Within HSE06 + one-dimensional multiphonon theory, substitutional rhodium on the titanium site (Rh_Ti) in antiferrodistortive strontium titanium trioxide (net spin 2 μB at charge +1 and 1 μB at charge 0) (remark: the carrier changes its orbital on the way; depends on the cell's size; may include a distortion of the host itself; from an extrapolated curve; near or past the s-wave limit, so it only shows fast capture; such values missed their lab check badly, and real capture can be far faster) is found to have a direct multiphonon capture cross-section at 300 K (hole capture at charge 0) of 2.6e-14 cm², a direct multiphonon capture cross-section at 150 K (hole capture at charge 0) of 3.8e-14 cm², a direct multiphonon capture cross-section at 450 K (hole capture at charge 0) of 2e-14 cm², a direct multiphonon capture coefficient at 300 K (hole capture at charge 0) of 1.7e-07 cm³/s and an activation energy of the capture cross-section near 300 K (hole capture at charge 0) of -0.02 eV. Within r2SCAN + one-dimensional multiphonon theory with HSE06 coupling, substitutional ruthenium on the gallium site (Ru_Ga) in CuAu-I ordered InGaAs2 (P-4m2, #115) (net spin 0 μB at charge +1 and 1 μB at charge 0) (remark: one charge would lose its carrier to a band; such values missed their lab check badly, and real capture can be far faster) is found to have a direct multiphonon capture cross-section at 300 K (hole capture at charge 0) of 2.5e-15 cm².